* (110)-oriented tetragonal CrZn₄ surface [#87], 12.6 Å film: r2SCAN+rVV10 (remark: doubtful: it includes the strain energy of another functional's geometry) surface energy per unit area 1.26 J m-2
* (100)-oriented tetragonal Sc₂Pd₂Ag surface [#127], 3.7 Å film: DFT-HSE06 (remark: doubtful: it includes the strain energy of another functional's geometry) surface energy per unit area 1.44 J m-2
* (110)-oriented cubic TiRu₂Si surface [#225], 14.7 Å film: DFT-r2SCAN surface energy per unit area 2.70 J m-2
* (010)-oriented monoclinic Au₈CuGe₂ surface [#12], 10.6 Å film: DFT (LDA) (remark: doubtful: it includes the strain energy of another functional's geometry) surface energy per unit area 1.44 J m-2